DFT results

Formula  Symmetry  System  Method  Remark  Result
low-cristobalite SiO2(101) with 4.9 single silanol groups per square nanometre  -  reaction O-SiH(NMe2)2* + H2O → O-SiH(NMe2)(OH)* + HNMe2 (co-reactant's ligand exchange; following O-H* + SiH(NMe2)3 → O-SiH(NMe2)2* + HNMe2; the grafted Si is bonded to one O of the surface), 1.63 nm² supercell  HSE06-D3(BJ)//r2SCAN+rVV10  not checked against measurements; other bonds change too  net reaction energy including product desorption, from separated reactants to separated products -0.38 eV
F on O's site in a stack of amorphous Al2O3 between Ru(0001) electrodes  -  2.4 Å from the electrode's outer plane at interface 1, at a site bonded to 2 Al + 1 Ru, 10.5×10¹³ per cm²  HSE06  one site in one model; run without spin  defect-to-electrode electron transfer (Bader charge analysis) 0.52; QTAIM atomic charge of F -0.95 e
aqueous [Cu(NO3)2(H2O)2]⁻  -  tetrahedral, singlet, ligand bound by 2 O; ligand, in any protonation state: nitrate  ωB97M-V/SMD//B3LYP-D4 with no outer waters  -  Wiberg bond order between copper and the coordinating oxygen of the ligand 0.12; Cu–OH₂ bond order (Wiberg) 0.10
TiF4(AsH3)(g) dissociating to TiF4(g) and AsH3(g)  -  -  r2SCAN-D4//ωB97X-D3(BJ)  not checked against measurements  bond dissociation energy at 0 K 0.13 eV
CoSi2  Fm-3m  interstitial O  LAK + defect scattering theory  not checked against measurements  Δρ_0/c in the dilute limit 8.06 μΩ cm per at.%
YF3(010)  -  ligand transfer F* + AlCl(CH3)2 → CH3* + AlFCl(CH3), which hands CH3 to a top Y atom (originally bonded to 8 F), 1.66 nm² cell  r2SCAN+rVV10  -  ΔZPE of activation from the adsorbed state -0.03 eV; ZPE correction to E_TS (referenced to separated reactants) 0.01 eV; ZPE correction to the adsorption energy before reaction 0.05 eV; change in zero-point energy from the separated reactants to the separated products -0.01 eV
Ag3BO3  R32  geometry optimized at the r²SCAN level  PBEsol + Boltzmann transport with a constant relaxation time  the same calculation in r2SCAN missed its lab check on Hall coefficients for a constant mean free path; the lattice has imaginary phonons at 295 K in one or more functionals; a component's sign depends on the scattering that is assumed  low-field Hall coefficient R_0 for H ∥ a at T = 295 K -60.5 ×10⁻¹⁰ m³/C; low-field ordinary R_H (295 K, H ∥ c) -85.7 ×10⁻¹⁰ m³/C; direction-averaged initial slope dρ_H/dB of the ordinary Hall resistivity at 295 K (negative if electron-like) -68.9 ×10⁻¹⁰ m³/C
adsorbate-free Co(0001)  -  surface Co atom (bonded to 9 Co, and to F of the adsorbate; 0.1 Å above the adsorbate-free surface's top heavy atom; one of 4 alike) beside reacted XeF2 (split into Xe (with no bond to the surface) and 2 × F (on Co)), adsorbate coverage of 1.19 per nm²  r2SCAN+rVV10  other products may be lower  d_min(Co–Co) 2.40 Å; longest Co–Co bond length 2.60 Å; substrate–adsorbate bond distance d(Co–F) 2.02 Å
C–Ti pair (neutral atoms, isolated)  -  zero of energy at infinitely separated atoms, lowest electronic state obtained  scalar-relativistic PBE0  not checked against measurements  pair interaction energy at an interatomic distance of 0.1 Å 9692.3 eV; pair interaction energy at an interatomic distance of 0.125 Å 6802.9 eV; pair interaction energy at an interatomic distance of 0.15 Å 5014.7 eV; pair interaction energy at an interatomic distance of 0.2 Å 2952.0 eV; pair interaction energy at an interatomic distance of 0.25 Å 1849.7 eV; pair interaction energy at an interatomic distance of 0.3 Å 1219.1 eV
a-Ta2O5 slab with 4.7 surface OH per nm²  -  reaction Hf(OtBu)4 → Hf(OtBu)3* + OtBu* (Hf(OtBu)4 = tetrakis(tert-butoxo)hafnium), surface cell area 1.27 nm²  HSE06-D3(BJ)//r2SCAN+rVV10  r2SCAN+rVV10 missed its lab check on barriers; crowded by its periodic images; one patch of a glass that a learned potential made; the slab has a lower form  barrier height measured from the adsorbed state 0.75 eV; apparent activation energy relative to the separated reactants -1.76 eV
chlorine-on-oxygen substitutional defect in amorphous indium-gallium-zinc oxide (In:Ga:Zn molar ratio of 2:1:2)  -  -  HSE06  a learned potential made the glass; not checked against measurements; some of its traps are shallow in r2SCAN, and may ionise in a larger cell  site-to-site standard deviation of the +1/-1 thermodynamic transition level 0.52 eV
polar orthorhombic (Pca21) ZrO2 with Y on 6.25% of the cation sites and Ta on 6.25% of the cation sites  -  (001) film at +2% biaxial strain, one quasi-random Zr28Y2Ta2O64 cell, uniform polarization reversal through the tetragonal structure  r2SCAN+rVV10  not checked against measurements; the saddle didn't fully converge; the path passes a structure below both polar states; the band's highest image may be no saddle; the tetragonal structure is no minimum here, so the path may pass by others  energy barrier to polarisation reversal, ΔE_b 27.2 meV per formula unit
adlayer of Cp on Si-terminated C54-TiSi2(111)  -  supercell area of 1.36 nm²  rev-vdW-DF2  -  work function at a coverage of 1.5 per nm² 4.30 eV; mean Bader charge per adsorbate at 1.5 per nm² -0.56 e; work function at a coverage of 2.2 per nm² 4.30 eV; mean Bader charge per adsorbate at 2.2 per nm² -0.57 e; work function at a coverage of 2.9 per nm² 4.33 eV; mean Bader charge per adsorbate at 2.9 per nm² -0.57 e
surface step H2* + Cl* → HCl* + H* over Al/Co-terminated CoAl(110)  -  -  rev-vdW-DF2  not checked against measurements  reaction energy at infinite separation of the adsorbed species 0.59 eV
gaseous MoOCl  -  name: chlorooxomolybdenum  binary-encounter-Bethe (BEB) theory on Hartree-Fock orbitals with an ωB97M-V threshold  not checked against measurements; Hartree-Fock's electronic state may differ from DFT's  ionization rate constant K_iz for Maxwellian electrons at T_e = 2 eV 2.5e-16 m³/s; ionization rate constant K_iz for Maxwellian electrons at T_e = 3 eV 1.9e-15 m³/s; ionization rate constant K_iz for Maxwellian electrons at T_e = 5 eV 1.2e-14 m³/s; ionization rate constant K_iz for Maxwellian electrons at T_e = 10 eV 6.1e-14 m³/s
lone copper adatom on a pseudomorphic Au monolayer film on Ru(0001)  -  -  r2SCAN+rVV10  not checked against measurements; the added element's arrangement is assumed  hopping diffusion barrier E_hop along the lowest-barrier direction 0.093 eV
amorphous Al2O3 with 7.2 F per nm²  -  reaction Al* + 3 F* + 2 Al(CH3)3(g) → Al vacancy + 3 AlF(CH3)2(g) at a top Al atom (originally bonded to 2 O and 2 F), 1.11 nm² cell  rev-vdW-DF2//r2SCAN+rVV10  r2SCAN+rVV10 missed its lab check on which materials etch; one patch of a glass that a learned potential made; the surface is metastable, as it has a lower form  overall reaction energy per removed atom 2.18 eV
planar-constrained hexagonal h-AlN with 8.33% of the cations replaced by B  -  pinned to the wurtzite polymorph's (0001) surface mesh, biaxial in-plane strain of +3%, cation disorder from a single Al44B4N48 SQS  r2SCAN+rVV10  -  average volume per cation 18.82 Å^3; lattice parameter ratio c/a 1.387; mean of the two in-plane normal stresses (positive in tension) -7.9 GPa
gaseous GeCl2(NH2)⁻  -  singlet, anion of: amidodichlorogermanium  ωB97X-D3(BJ)  -  shortest Ge–Cl bond length (central atom to ligand) 2.310 Å; longest Ge(center)–Cl(ligand) distance 2.369 Å; Ge–N separation 1.898 Å; chlorine–germanium–chlorine angle 97 deg; smallest Cl–Ge–N bond angle 93 deg; widest Cl–Ge–N angle 98 deg
Al3Sc  Pm-3m  free-standing 1.84 nm thick (100) film, 9 atomic layers thick, Al-terminated top and bottom, current in the [010] direction at 300 K, site-projected within atomic spheres  r2SCAN  -  relative contribution of atomic layer 1 from the top (aluminum) to the ballistic conductance 6.9 %; G_layer/G_total (ballistic, layer 2 from the top, Al/Sc) 18.0 %; relative contribution of atomic layer 3 from the top (aluminum) to the ballistic conductance 4.6 %; G_layer/G_total (ballistic, layer 4 from the top, Al/Sc) 17.8 %; relative contribution of atomic layer 5 from the top (aluminum) to the ballistic conductance 5.4 %
β-Si3N4  P63/m  Au_Si, net spin moment: 1 μB for charge 0, 0 μB for charge -1  r2SCAN  the spin is unsure; such values missed their lab check  full width at half maximum of the emission band at 0 K for electron capture at charge 0 0.46 eV
the reaction SiF3I* → SiF3* + I* on Ni-terminated δ-Ni2Si(100) (axes b < a < c)  -  -  r2SCAN+rVV10//rev-vdW-DF2  the same calculation in rev-vdW-DF2 missed its lab check; DFT didn't follow the whole path  energy barrier for the surface reaction from the adsorbed initial state 0.26 eV; energy of the activated complex relative to the reactant in the gas phase -0.70 eV
SrTiO3/LaAlO3 superlattice (perovskite structure, (110) orientation)  -  1 and 1 cation planes in turn, stress-free, space group Pmma  r2SCAN+rVV10  not checked against measurements  average Sr–ligand bond length 2.708 Å; shortest bond distance involving strontium 2.546 Å; CN_eff(Sr) 11.3; maximum displacement of strontium atoms from their ideal sites 0.02 Å; average La–ligand bond length 2.665 Å; shortest bond distance involving lanthanum 2.461 Å
diamond cubic Si  Fd-3m  (Ga_Si + Bi_Si) complex, charge 0, atom: Ga with 3 Si at 2.36 Å and 1 Bi at 2.67 Å, part of the defect  PBEsol ΔSCF on r2SCAN geometries  such values missed their lab check, which had only other elements; one k-point can split like atoms by about 0.3 eV  Ga 2p XPS chemical shift vs. Ga on the Si site (q = -1) 0.62 eV